rocksalt MgO with 4 Mg replaced by Be in a supercell of 16 formula units, one quasi-random supercell, film orientation: (111), lattice clamped to: VN, film space group: P1 by PBEsol (remark: not checked against measurements; for one orientation of the dopants) → strain energy relative to the unstrained cell 18.6 meV per formula unit, mean in-plane stress σ∥ (tension positive) -6.6 GPa, applied biaxial strain (positive for tension) -2.41 %
gas-phase dissociation n-C4F9⁻ → C2F5 + C2F4⁻, parent molecule: nonafluorobutyl radical by ωB97M-V//ωB97X-D3(BJ) (remark: not checked against measurements) → fragmentation energy at 0 K 3.75 eV
the aqueous cleavage of the In-O bond of In(OH)2(H2O)-OIn(OH)2(H2O) (a cluster model of In2O3) by water (helped by NH3), 3 further explicit waters, etchant at 1 mol/L, hydrolysis by ωB97M-V/SMD//B3LYP-D4 (remark: this method missed its lab check; the metal has fewer neighbors than in many solids, so may react far more easily than its film; the metal may hold too few waters; ωB97M-V's barriers on metals are below measured ones; forms with a further bridge, which can be much lower, were left out) → overall free-energy barrier ΔG‡ (25 °C, largest climb from the reactants or any earlier minimum) 37.8 kJ mol⁻¹, common logarithm of the transition-state theory (TST) rate per bond per second in 1 molar etchant at 25 °C 6.2
clean Ti(0001), reaction MoCl5 → MoCl4* + Cl* (dissociative adsorption), surface supercell of 1.19 nm² by RPBE//r2SCAN+rVV10 (remark: r2SCAN+rVV10 missed its lab check on barriers; its electronic state is in doubt; r2SCAN+rVV10's magnetism here may be an artefact) → activation energy from the adsorbed state 0.06 eV, transition state energy with respect to the isolated reactants -6.46 eV, reverse barrier 1.66 eV
In-Ga-Zn oxide (amorphous, 5:1:3 metal atomic ratio), In atom (bonded to 6 O; 2.70 Å from the defect) at interstitial H (charge +1; as a hydroxyl; nearest metals Zn at 2.3 Å, In at 2.6 Å, In at 2.7 Å, In at 2.7 Å and Zn at 3.0 Å) by HSE06 on r2SCAN geometries (remark: such values missed their lab check, which had only other elements; a learned potential made the glass) → ¹¹⁵In quadrupolar coupling constant C_Q -115 MHz
Li2ZnGe (P63/mmc), crystal structure from r2SCAN by r2SCAN + Boltzmann transport with a constant mean free path (remark: not checked against measurements) → orbital magnetoresistance with the field perpendicular to the current (three-axis average, field × mean free path = 100 T nm) 3.0 %, orbital magnetoresistance with the field perpendicular to the current (three-axis average, field × mean free path = 1000 T nm) 63 %, ordinary (orbital) longitudinal magnetoresistance averaged over three axes at a field–mean-free-path product of 100 T nm 0.21 %, ordinary (orbital) longitudinal magnetoresistance averaged over three axes at a field–mean-free-path product of 1000 T nm 3.5 %
bare wurtzite ZnO(10-10), top Zn atom (originally bonded to 3 O) carrying 1 SCH3 (the surface has 1 H on its O atoms), 1.34 nm² cell by r2SCAN+rVV10 → Bader charge on Zn 1.20 e, summed ligand Bader charge -0.42 e, outward shift of the Zn atom 0.43 Å, d_min(Zn–surface) 1.95 Å, number of remaining Zn–surface bonds 3
SiBr2Cl2* on Si-terminated TiSi(210) (cell axes b < c < a) by detailed balance with unit sticking on optB88-vdW//rev-vdW-DF2 (remark: the same calculation in rev-vdW-DF2 missed its lab check on binding energies) → log10(k_des/s⁻¹) at 200 °C 8.9, log10(k_des/s⁻¹) at 300 °C 10.2, log10(k_des/s⁻¹) at 400 °C 11.1
the gas-phase dissociative electron attachment e⁻ + Zr(OiPr)4 → Zr(OiPr)3⁻ + OiPr by B2GP-PLYP-D3(BJ)//ωB97X-D3(BJ) (remark: not checked against measurements) → thermochemical threshold at 0 K 4.76 eV
single Ga atom on freestanding 1H-WS2 monolayer with one S vacancy in the top S layer, TS for passing through the sheet by r2SCAN+rVV10 → h above the central plane of the sheet -0.64 Å, atoms-in-molecules (AIM) charge on Ga 0.41 e, Hirshfeld-partitioned spin magnetization on Ga 0.02 Bohr magnetons, M_tot 1 Bohr magnetons, minimum Ga–S separation 2.14 Å, minimum Ga–W separation 2.32 Å
clean W(110), reaction AlMe2(OiPr) → AlMe(OiPr)* + Me* (AlMe2(OiPr) = isopropoxodimethylaluminium), supercell area of 1.13 nm² by RPBE//r2SCAN+rVV10 (remark: r2SCAN+rVV10 missed its lab check on barriers; an unconfirmed saddle) → activation barrier from the adsorbed state 0.05 eV, TS energy relative to separated reactants -1.00 eV
TiN(111), with a full layer of O in the places of the next N, after adsorbing 19.4 F per nm², cell area 0.93 nm² by r2SCAN+rVV10 (remark: a rebuilt layer, which a real surface needn't reach) → mean net Bader charge before modification, lifted surface Ti atoms bonded to 3 added F atoms 2.09 e, final mean Bader charge on lifted surface Ti with 3 bonds to added F 2.41 e, mean bond length before surface treatment for the retained back bonds to oxygen of a lifted surface titanium atom binding 3 added F 1.957 Å, average post-modification Ti–O bond distance over the unbroken backbonds of lifted surface Ti coordinated to 3 added F 1.939 Å
pair of neutral V and Br atoms in vacuum, lowest electronic state found, unrestricted calculation by scalar-relativistic r2SCAN → expectation value of S² at a separation of 1.2 Å 12.01, expectation value of S² at a separation of 1.3 Å 1.00, expectation value of S² at a separation of 1.4 Å 1.00, expectation value of S² at a separation of 1.5 Å 1.00, expectation value of S² at a separation of 1.6 Å 6.02, expectation value of S² at a separation of 1.8 Å 6.02
a-HfO2 with a surface OH coverage of 6.7 per nm², reaction O-H* + HfCp(OMe)3 → O-Hf(C5H5)(OMe)2* + MeOH (HfCp(OMe)3 = (cyclopentadienyl)trimethoxohafnium) at a full inhibitor layer of bis(dimethylamino)dimethylsilane (bound by SiMe2(NMe2)2 + H* → SiC4H12N* + C2H7N; 1.7 per nm²), less one molecule per cell,, lateral cell area 1.19 nm², under 10 Pa of gas by transition-state theory on rev-vdW-DF2//r2SCAN+rVV10 (remark: not checked against measurements; one patch of a glass that a learned potential made; with estimated vibrations) → log10 of the net turnover frequency in s⁻¹ at 150 °C, neglecting competing reactions 4.1, log10 of the net turnover frequency in s⁻¹ at 250 °C, neglecting competing reactions 3.3, log10 of the net turnover frequency in s⁻¹ at 350 °C, neglecting competing reactions 1.7
solid Cu (Fm-3m), etch reaction Cu(s) + HCOOH(g) → Cu(HCOO)(g) + 0.5 H2(g) by rev-vdW-DF2//r2SCAN+rVV10 (remark: only r2SCAN+rVV10 has a lab check's verdict) → energy of the overall reaction per atom removed 2.77 eV
O-vacancy defect near the interface of an amorphous HfO2 film on amorphous InGaZnO4, distance to interface 1 = 2.7 Å, in a-InGaZnO4, nearest neighbors 1 × Ga, 1 × In, 1 × Zn by HSE06 (remark: one site in one model; one charge is only metastable; the glass itself may hold the carrier; a lower structure may be missing; this method missed its lab check; includes rebonding) → vertical trap level ET − EV(a-InGaZnO4) for charge +1 → +2 1.51 eV, relaxation energy after the vertical transition from charge +1 to +2 1.48 eV, ΔQ = (Σ mi ΔR_i²)^½ between charge states +2 and +1 18.3 amu^½ Å
rutile TiO2 (P42/mnm), vacancy of Ti, charge 0, spin 1, about C1 symmetry, nucleus: Ti with 6 O at 1.80 to 2.06 Å, 4.04 Å from the atom with the most spin by HSE06 (remark: the state is in doubt; the sign means little, as η is near 1) → e²qQ/h of ⁴⁷Ti -23.4 MHz, η_EFG 0.93
anatase-phase TiO2 with 1 Sr substituted for Ti and 2 H inserted interstitially in a cell of 16 formula units, lowest-energy configuration in the search, zero-stress geometry, symmetry C2, a ≤ b along the parent anatase axes, single-domain crystal at constant strain, 0 K by LDA (remark: the same calculation in r2SCAN+rVV10 missed its lab check) → avg. static dielectric constant κ 34.7, static dielectric constant along a 39.4, εb(0) 39.4, εc(0) 25.5
additional Sr atom in organosilicate glass (SiCOH) with a 25% fraction of CH2 bridging groups, net charge 0, mean of per-cell minimum-energy sites by r²SCAN (remark: not checked against measurements; the glass is a bond-switching model) → solution energy referenced to bulk Sr -0.03 eV, solution energy relative to a free Sr atom -1.86 eV
α-diarsenic tritelluride (C2/m), Zn at an interstitial site (Zn_i) by DD-RSH-CAM → shortest Zn–As separation, defect charge +2 2.49 Å, shortest Zn–As separation, defect charge 0 2.47 Å
electron-attachment-induced dissociation of gaseous IrCl into Ir⁻ and a neutral chlorine atom by ωB97M-V//ωB97X-D3(BJ) (remark: not checked against measurements; unsure, as CCSD(T) disagrees; includes a large, rough spin-orbit shift) → thermochemical threshold at 0 K 2.21 eV
ordered Ge0.25Si0.75 (P-4m2), substitutional Pd impurity at the Si site (Pd_Si), at the 1c lattice site of an ordered alloy, surrounded by 4 silicon atoms averaging 2.36 Å from the site by r²SCAN (remark: the spin is unsure) → N_unpaired (q = +2) 0.0, N_unpaired (q = +1) 1, N_unpaired (q = 0) 0.0, N_unpaired (q = -1) 1, local magnetic moment on the Pd atom in charge state +1, within its PAW sphere 0.17 Bohr magnetons, local magnetic moment on the Pd atom in charge state -1, within its PAW sphere 0.18 Bohr magnetons
amorphous In-Ga-Zn oxide (In:Ga:Zn = 4:2:3), O atom (bonded to 4 In; 3.95 Å from the defect) at an O vacancy holding two H (charge +2; as one H on metal and a hydroxyl; the missing O was bonded to 1 In, 1 Ga and 2 Zn; nearest metals Ga at 1.8 Å, Zn at 2.1 Å, In at 2.5 Å, Zn at 2.9 Å and Zn at 3.5 Å) by r²SCAN (remark: such values missed their lab check; a learned potential made the glass) → ¹⁷O quadrupolar coupling constant C_Q 2.31 MHz, quadrupolar asymmetry 0.27
In-Ga-Zn oxide (amorphous, 5:1:6 metal atomic ratio), O atom (bonded to 2 In and 2 Zn; 3.33 Å from the defect) at interstitial H (charge -1; as H on metal; nearest metals Zn at 1.7 Å, Zn at 1.8 Å, In at 2.6 Å, In at 2.9 Å and Ga at 3.0 Å) by r²SCAN (remark: not checked against measurements; a learned potential made the glass; usually not the lowest form at this charge; without the cell's charged background, about 0.2 eV higher per unit of positive charge; with the core hole its sign may differ) → O 1s binding energy shift without final-state effects, relative to the O average in the defect-free film 0.38 eV, initial-state contribution to the O 1s binding energy shift, referenced to the same atom with no defect present 0.23 eV